Calculated properties

1. reaction Ru(chd)(CO)3* → Ru(CO)3* + chd* on Ru(0001) precovered with 3.8 CO per nm², 1.59 nm² cell, chd: 1,3-cyclohexadiene: r2SCAN+rVV10//rev-vdW-DF2 (remark: the same calculation in rev-vdW-DF2 missed its lab check on clean surfaces' barriers; only an estimate, as no saddle converged) activation barrier from the adsorbed reactant 1.65 eV, energy of the transition state relative to the gas-phase reactant -2.78 eV
2. the reaction Ti(N(CH3)2)4* → Ti(CH3NCH2)(N(CH3)2)3* + H* on Si-terminated C54-TiSi2(111) precovered with 8.8 Si per nm², 1.82 nm² cell: rev-vdW-DF2 (remark: this method missed its lab check on clean surfaces' barriers; the search may have missed a lower arrangement of the layer) activation barrier from the adsorbed reactant 1.11 eV, energy of the transition state relative to the gas-phase reactant -0.56 eV